| Compound | Symmetry | Method | Calculated band gap [eV] | expt. |
|---|---|---|---|---|
| CaF2 | Fm-3m | HSE06 | 9.3 | band gap 12.0 eV (fluorite) |
| Cl6Na3V | P21/c | r²SCAN | 0.9 | - |
| Co4MnSi2Ti | R-3m | r²SCAN | 0.0 | - |
| BaMg2Sb2 | P-3m1 | HSEsol | 1.3 | - |
| BBe4O8P | R3 | r2SCAN0 | 8.6 | - |
| AsLiMn | P4/nmm | GGA-PBE | 0.1 | - |
| LiB(OH)4 (lithium tetrahydroxyborate) | P21 | evGW0 | 9.8 | - |
| Ti3Rh3Sb2As | Imm2 | HSE06 | 1.5 | - |
| HgTe5Zn4 | I-4 | HSEsol | 1.7 | - |
| PtI2 (platinum diiodide) | R-3 | an optimally tuned hybrid with spin-orbit coupling | 2.1 | - |
| SrLaRh | Pnma | GGA-PBE | 0.0 | - |
| BaZnO2 (barium zinc oxide) | P3221 | HSE06 | 4.0 | - |
| Be3O12Sr3W2 | Ia-3d | HSE06 | 4.5 | - |
| Rb3PS4 (rubidium tetrathiophosphate) | Pnma | HSEsol | 4.0 | - |
| Gd2OsO7 | Pmma | r²SCAN | 0.7 | - |
| F4LiTi | I-4m2 | r²SCAN | 1.1 | - |
| Cs3IO3Te | R3m | HSE06 | 4.6 | - |
| RbGeH3 | Pnma | evGW0 | 4.9 | - |
| F3O3PTe | P41 | DD-r2SCANH with spin-orbit coupling | 8.8 | - |
| PbSbF5 | Cm | PBE0 | 6.5 | - |
| Nb5Al4C8 | R-3m | r²SCAN | 0.0 | - |
| Au2BaSe4Sn | I222 | HSE06 | 1.2 | - |
| PCl3 (phosphorus(III) chloride) | Pnma | HSE06 | 5.0 | - |
| BaTa2O6 (barium metatantalate) | Pbam | G0W0 with spin-orbit coupling | 4.8 | BaTa2O6 (orthorhombic): band gap 4.1 eV |